Computed values

At the level of a mean-field microkinetic model on optB88-vdW//rev-vdW-DF2 (worse than guessing on published processes), thermal ALD of W on W(110) from WBr5, then O2, then CH3OH (doses: 10 Pa for 2 s then 100 Pa for 10 s then 100 Pa for 10 s, with 5 s purges) (remark: this model missed its lab check; saturation is unsure, as dense layers rebuild the surface; no growth of W, with solid W17O47 favoured; that may be false, as this functional puts deposition too far uphill; the outcome rests on a by-product's vapour pressure, which is very unsure) shows a net growth per cycle (GPC) of W at 200 °C of 0.00 atoms/nm².